{"compound": "Ge2 Pd3 Pt4 Si2 Ti1", "space_group": "I4mm", "method": "PET-OMat-S (machine-learned potential)", "V/N [Å^3/atom]": 16.0}
{"compound": "Sc6IrAs2", "space_group": "P-62m", "method": "PBEsol", "V/N [Å^3/atom]": 19.6}
{"compound": "MnSn", "space_group": "P6/mmm", "method": "r2SCAN", "V/N [Å^3/atom]": 19.0}
{"compound": "Hg2 S2 Te3 Zn3", "space_group": "Imm2", "method": "SevenNet-0 (machine-learned potential)", "V/N [Å^3/atom]": 28.2}
{"compound": "As1 Hg1 Sb1 Sr2", "space_group": "Cmc21", "method": "PBEsol", "V/N [Å^3/atom]": 30.1}
{"compound": "SbPS", "space_group": "P1", "method": "MACE-MPA-0+D3(BJ) (machine-learned potential)", "remark": "doubtful: it relaxed to a cell whose proportions differ from the given one's by over 8%", "V/N [Å^3/atom]": 24.1}
{"compound": "Pb7 S2 Se2 Te3", "space_group": "P-1", "method": "HSE06", "V/N [Å^3/atom]": 30.7}
{"compound": "Ba1 Ru1 Y3", "space_group": "Pmma", "method": "r2SCAN", "V/N [Å^3/atom]": 33.7}
{"compound": "Co1 Rh3 Sc2 Sn2", "space_group": "Fmmm", "method": "r2SCAN", "V/N [Å^3/atom]": 16.1}
{"compound": "Ac1 Cs1 Te2", "space_group": "R-3m", "method": "r2SCAN", "V/N [Å^3/atom]": 46.7}
{"compound": "WMo2S3Te3", "space_group": "Cm", "method": "PET-OMat-S+D3(BJ) (machine-learned potential)", "V/N [Å^3/atom]": 20.4}
{"compound": "MgHfNi2Bi2", "space_group": "I-42d", "method": "PET-OMat-S+D3(BJ) (machine-learned potential)", "V/N [Å^3/atom]": 19.5}